Computed values

When Cl on C's site in 4H-SiC in P63mc (on the hexagonal site of C, net spin 1 μB at charge +2 and 0 μB at charge +1) is calculated with HISS (remark: the spin is unsure; other motions may carry the capture; such barriers missed their lab check, and real ones can be far lower), the Marcus barrier for electron capture in charge state +2 is 0.18 eV.
We ran HSE06 hybrid DFT on the (N(O)–V(O)) defect complex in m-ZrO₂ (charge 0, spin 1/2, on the O site with 4 Zr at a mean 2.21 Å and the O site with 3 Zr at a mean 2.09 Å, about C1 symmetry, nucleus: Zr with 5 O at 2.09 to 2.18 Å and 1 N at 2.12 Å, 4.14 Å from the atom with the most spin) (remark: hardly checked against measurements for such a metal; the orbital term is left out, and may be large; the isotropic part lacks core polarization) and found that its axial hyperfine parameter b of ⁹¹Zr (defined by A∥ = a + 2b) is -6.99 MHz.
We ran HISS on Cl on O's site in amorphous Ga-Zn oxide (Ga:Zn = 1:2) (at an O site originally bonded to Ga at 1.89 Å, Zn at 1.96 Å, Zn at 2.01 Å, Zn at 2.02 Å) (remark: a learned potential made the glass; not checked against measurements; one site in one model; the ion has left its site, so it's more like an interstitial near a neutral vacancy; includes a lasting rearrangement of the glass) and found that its (+/-) thermodynamic transition level below the conduction band edge is -0.12 eV.
We ran DD-PBE0 on HSE06 geometries on Si(Hf) in monoclinic HfO₂ in #14 (charge +1, spin 1/2, about C1 symmetry, nucleus: Hf with 7 O at 2.03 to 2.27 Å, 2.15 Å from the atom with the most spin) (remark: the isotropic part lacks core polarization) and found that its A_iso(¹⁷⁷Hf) is -7.87 MHz and its axial part (A∥ − A_iso)/2 of the ¹⁷⁷Hf hyperfine tensor is 0.70 MHz.
We ran r2SCAN ΔSCF on r2SCAN+rVV10 geometries on an N atom (bonded to H and 2 C; donating an H bond to F) of intact adsorbed imidazole on non-crystalline SiO₂ carrying 4.1 fluorine atoms per nm² of surface (surface coverage 0.69 nm⁻²) (remark: its lab check passed, but had no case like this; one small patch, and a learned potential made the glass; the surface is metastable, as it has a lower form) and found that its nitrogen 1s ionisation energy referred to the adsorbate-free surface's vacuum level after calibration against a single measured line is 407.82 eV.
We ran rev-vdW-DF2 on Rh(cyclo[C(CHCH3)CHCHCHCH])(chd) adsorbed on Rh(211) (chd: 1,3-cyclohexadiene) (remark: some starts fell apart, so it may be short-lived) and found that its Bader charge on the adsorbate (net) is -0.24 e, its change in work function due to adsorption of one adsorbate per 1.78 nm² is -0.86 eV and its highest adsorbate normal-mode frequency (harmonic approximation) is 3108 cm^-1.
When an In atom (with a share of the trapped electrons; neighbours O at 2.18, 2.22, 2.25, 2.25 and 2.34 Å; nearest metal In at 3.04 Å; 5.46 Å from the defect) at interstitial H (charge -1; as a hydroxyl; nearest metals Zn at 2.6 Å, Zn at 2.7 Å, In at 2.7 Å, In at 2.9 Å and Zn at 3.4 Å) in amorphous InGaZnO4 is calculated with HSE06 ΔSCF on r2SCAN geometries (remark: not checked against measurements; a learned potential made the glass; it may ionize in a larger cell; metals trap two of the electrons, and in HSE06 such forms are almost never as stable as charge +1; without the cell's charged background, about 0.2 eV higher per unit of positive charge), the indium 3d core-level binding energy minus its mean value in the film without defects is -0.55 eV.
We ran r2SCAN+rVV10//rev-vdW-DF2 on the surface reaction CH₃CH_ads → CH₃_ads + CH_ads over Ru(101̄1) (remark: not checked against measurements) and found that its reaction energy relative to isolated adsorbed species, without coadsorbate interactions is -1.09 eV.
We ran ωB97X-D3(BJ) on gaseous Mo(NH2)4⁻ (doublet, anion of: tetraamidomolybdenum) (remark: a ground state's spin is unsure) and found that its zero point energy (ZPE) is 2.686 eV.
We ran transition-state theory on r2SCAN+rVV10 on the reaction Si-O + H2 → Si-H + H-O of one molecule with one Si-O bond in organosilicate glass (SiCOH) with one methyl group to three Si (modelled as Si30C10O55H30) (at one 1.6 Å bond picked as typical, with the attacked Si bonded to 4 O, and the leaving O to 2 Si at an angle of 164° to the bond) (remark: not checked against measurements; the glass is a bond-switching model; may be several orders of magnitude too high; no tunnelling or back reaction) and found that its log10(k/s⁻¹) at 25 °C, with the molecule already next to the bond is -35.5 and its log10(r/s⁻¹) for the per-bond rate r at 25 °C and an equilibrium gas pressure of 1 bar is -40.1.
When the gas-phase dissociation BCl(OMe)⁻ → BCl⁻ + OCH3 is calculated with ωB97M-V//ωB97X-D3(BJ) (remark: not checked against measurements), the reaction energy for dissociation at 0 K is 5.14 eV.
When MoO₂(acac)/Mo(321) (acac: acetylacetonate) is calculated with rev-vdW-DF2 (remark: this method missed its lab check), the formation energy ΔE_f with respect to solid molybdenum and gaseous CH₄, H₂O and H₂ is -0.70 eV.
We ran collision theory for hard spheres 5 Å across on the gas-phase abstraction Si(CH3)3(N(CH3)2) + OH → Si(CH3)3(N(CH2)(CH3)) + H2O (remark: not checked against measurements; no saddle was found, and the real rate may be far lower) and found that its upper bound on log10 k_HPL at 100 °C (k in cm³/molecule/s) is -9.2, its upper bound on log10 k_HPL at 200 °C (k in cm³/molecule/s) is -9.2, its upper bound on log10 k_HPL at 300 °C (k in cm³/molecule/s) is -9.1 and its upper bound on log10 k_HPL at 400 °C (k in cm³/molecule/s) is -9.1.
We ran CCSD(T)//ωB97X-D3(BJ) on the gas-phase DEA reaction SiFI₂ + e⁻ → SiFI⁻ + I (remark: not checked against measurements) and found that its 0 K thermochemical limit for the reaction is 0.16 eV.
When ion-pair dissociation of gaseous NS into N⁺ and S⁻ by electron impact is calculated with B2GP-PLYP-D3(BJ)//ωB97X-D3(BJ) (remark: not checked against measurements), the 0 K thermochemical limit for the reaction is 17.16 eV.
We ran HSE06 on r2SCAN+rVV10 geometries on zinc-blende GaN doped with 12.5% Ca on the cation sublattice and compensated by 4.17% vacancies on the N sublattice (zero external stress, random alloy modelled by one Ga₄₂Ca₆N₄₆ SQS) (remark: this method missed its lab check) and found that its calculated E_g (counting any defect levels) is 1.6 eV.
When gaseous Ga(iPr) (name: isopropylgallium) is calculated with ωB97M-V//ωB97X-D3(BJ), the E(cation, optimized) − E(cation, neutral geometry) is -0.31 eV.
We ran HSE06 ΔSCF on r2SCAN geometries on the (B(Ge)–N(Ge)) defect complex in diamond-cubic Ge in #227 (at the measured lattice, charge 0, atom: Ge with 1 N at 1.96 Å and 3 Ge at 2.47 to 2.52 Å, 2.0 Å from the defect) (remark: such values missed their lab check; one k-point can split like atoms by about 0.3 eV) and found that its Ge 2p core-electron binding energy shift (ΔCEBE) relative to the pristine lattice is 0.49 eV.
When Br(Te) in trigonal Te is calculated with DD-RSH-CAM (remark: a charge may not be stable; this method missed its lab check), the lowest thermodynamically stable charge state is -1 e.
We ran HSE06 + one-dimensional multiphonon theory on Nᵢ in beta-Si₃N₄ (spin state with total moment 1 μB for defect charge 0 and 0 μB for defect charge -1, metastable form of the defect at charge -1) (remark: from an extrapolated curve; other routes probably dominate; such values missed their lab check badly, and real capture can be far faster) and found that its direct nonradiative multiphonon hole capture cross section at T = 300 K, initial charge state -1 is 1.3e-19 cm², its direct nonradiative multiphonon hole capture cross section at T = 150 K, initial charge state -1 is 1.5e-19 cm², its direct nonradiative multiphonon hole capture cross section at T = 450 K, initial charge state -1 is 2.4e-19 cm², its hole trapping coefficient at 300 K via direct multiphonon emission, trap charge state -1 prior to capture is 1.5e-12 cm³/s and its activation energy of the hole capture cross section near 300 K for charge state -1 is 0.02 eV.
We ran r2SCAN meta-GGA on an O atom (bonded to 4 Zn; 2.95 Å from the defect) at interstitial H (charge +1; as a hydroxyl; nearest metals Ga at 2.5 Å, Zn at 2.5 Å, Zn at 2.6 Å, Zn at 2.7 Å and In at 2.8 Å) in a-In–Ga–Zn–O with cation ratio In:Ga:Zn = 1:1:4 (remark: not checked against measurements; a learned potential made the glass; without the cell's charged background, about 0.2 eV higher per unit of positive charge; with the core hole its sign may differ) and found that its initial-state contribution to the O 1s binding energy shift from the average over O atoms in the defect-free film is 0.04 eV and its defect-induced initial-state shift in the O 1s binding energy of the same atom is -0.03 eV.
When individual Rh atom on a free-standing 1H-MoSe₂ membrane with a hole of one Mo atom and the six Se atoms bonded to it is calculated with r2SCAN+rVV10 (remark: this method missed its lab check; includes a lasting relaxation of the sheet; the empty opening is metastable), the E_ads at the most favorable site, referenced to the isolated atom, positive for binding is 6.84 eV, the relative energy of the deepest site (zero: Rh atom in its bulk) is -1.06 eV and the most favorable site energy, adatom on the perfect sheet as reference is -4.15 eV.
We ran B2GP-PLYP-D3(BJ)//ωB97X-D3(BJ) on gaseous Os(OH)3 (name: trihydroxoosmium) and found that its electronic energy of the quartet relative to the doublet is 0.48 eV.
We ran PBE0-D3(BJ)//ωB97X-D3(BJ) on the gas-phase dissociative ionization e⁻ + Ir(hfac)(C2H4)2 → Ir(hfac)(C2H4) + C2H4⁺ + 2 e⁻ (hfac: hexafluoroacetylacetonato) (remark: not checked against measurements) and found that its 0 K thermochemical limit for the reaction is 12.65 eV.